Simulation summary

| Formula | Space group | Theory | Remark | Result |
|---|---|---|---|---|
| PrCo2Ge2 | I4/mmm | r²SCAN | 4f moments left out | maximum local magnetic moment 1.12 μB; saturation magnetization 0.00 T; Fermi-level spin polarization magnitude 0.00 %; energy of the lowest non-ferromagnetic order relative to the ferromagnetic state -30 meV per magnetic atom |
| Mg32CrPt16Sn15 | Fmm2 | r²SCAN | - | maximum local magnetic moment 3.65 μB; saturation magnetization 0.04 T; Fermi-level spin polarization magnitude 1 %; energy of the lowest non-ferromagnetic order relative to the ferromagnetic state 4 meV per magnetic atom |
| Mn2Co3Si | P6_3/mmc | r²SCAN | - | maximum local magnetic moment 3.73 μB; saturation magnetization 1.99 T; Fermi-level spin polarization magnitude 48 %; energy of the lowest non-ferromagnetic order relative to the ferromagnetic state 53 meV per magnetic atom |
| Cu15VMo8O32 | P1 | r²SCAN | the magnetic order is undecided | maximum local magnetic moment 1.36 μB; saturation magnetization 0.03 T; energy of the lowest non-ferromagnetic order relative to the ferromagnetic state 0.0 meV per magnetic atom |
| La7Cu16ZrO32 | P1 | r2SCANh | the magnetic order is undecided | maximum local magnetic moment 0.68 μB; saturation magnetization 0.05 T; energy of the lowest non-ferromagnetic order relative to the ferromagnetic state -1 meV per magnetic atom |
| Ba16MgMn7I48 | P-1 | r2SCAN+U+rVV10 | the magnetic order is undecided | maximum local magnetic moment 4.61 μB; saturation magnetization 0.02 T; energy of the lowest non-ferromagnetic order relative to the ferromagnetic state -1 meV per magnetic atom |
| UPtGe | Pnma | r²SCAN | - | maximum local magnetic moment 2.30 μB; saturation magnetization 0.00 T; Fermi-level spin polarization magnitude 0.00 %; energy of the lowest non-ferromagnetic order relative to the ferromagnetic state -50 meV per magnetic atom |
| Ni9O10 | P-1 | r2SCAN+U+rVV10 | - | maximum local magnetic moment 1.66 μB; saturation magnetization 0.00 T; energy of the lowest non-ferromagnetic order relative to the ferromagnetic state -68 meV per magnetic atom |